Computed values

diamond (carbon), Mo_C
functional: DFT-HSE06
nearest-neighbor Mo-C distance (charge state +2): 1.80 Å
off-centre displacement of the Mo atom at charge +2: 0.55 Å
nearest-neighbor Mo-C distance (charge state +1): 1.83 Å
off-centre displacement of the Mo atom at charge +1: 0.13 Å
nearest-neighbor Mo-C distance (charge state 0): 1.84 Å
off-centre displacement of the Mo atom at charge 0: 0.04 Å